Calculated properties

substitutional Mo on an Al site near the amorphous Al2O3/amorphous InGaZnO4 interface, 0.6 Å into the amorphous Al2O3 from interface 2, at a site bonded to 4 O | HSE06 hybrid DFT (remark: one site in one model; this method missed its lab check) | isotropic Mo-95 hyperfine coupling of the atom with the most spin (charge state +1): 88.2 MHz